rev-vdW-DF2 gives SiF3N(CH3)2 adsorbed on Si-terminated Mo5Si3(110) an adsorbate C–N bond length of 1.46 angstrom, an adsorbate N–Si bond length of 1.68 angstrom and an adsorbate Si–F bond length of 1.59 angstrom.